Simulation summary

Task: estimate the r2SCAN result for MnP-type PdSi(010) with one adsorbed Cl atom per cell (137 Å² surface cell).
Answer: mean interatomic distance of bonded Si–Cl pairs linking added atoms and substrate 2.09 Å

Q: What does r2SCAN give for Si-terminated fluorite CoSi2(111) with 4.1 Cl atoms per nm², deposited at random and annealed (mean of 2 samples, cut with its top layer 0.77 Å above the next (Co) layer, 147 Å² surface cell)?
A: The mean interatomic distance of bonded Si–Cl pairs linking added atoms and substrate is 2.06 Å.